Simulation summary

MgTeO4 (space group I-4, #82) | MS0 | mean electron effective mass: 0.75 m_e
LaAgOSe (space group P4/nmm, #129) | r2SCAN | mean electron effective mass: 0.29 m_e
Rb2ZrCl4Br2 (space group I4/mmm, #139) | r2SCAN (remark: doubtful) | mean electron effective mass: 1.78 m_e
Ca2LaTaO6 (space group C2/m) | r2SCAN | mean electron effective mass: 0.81 m_e